Calculated properties

ordered Sn0.5Ge0.5Sb2Te3Se, 2D sheet / PBEsol / mixing energy relative to isostructural SnGeSb4Te8 and SnGeSb4Se8 sheets 11.33 meV/atom